Simulation summary

V₂Mo₃Cr₄ in P3̄m1, no. 164, (101̄0)-oriented surface, 14.5 Å thick film by PBEsol -> surface energy per unit area 3.46 J/m²